Simulation summary

Task: estimate the rev-vdW-DF2 result for splitting of chemisorbed CH3N(CH3)CH2CH2NCH3 into adsorbed CH3N(CH3)CH2CH2NCH2 and a hydrogen adatom on Al-terminated Ni2Al3(10-11) (remark: the barrier may be too low, as DFT didn't follow the whole path).
Answer: d(C–H) at the transition state for the bond being cleaved 2.16 Å, abs(ν_imag) at the TS, rigid slab 35 cm^-1, net adsorbate charge at the transition state from Bader analysis -1.12 e and zero-point energy correction to the forward activation energy -0.16 eV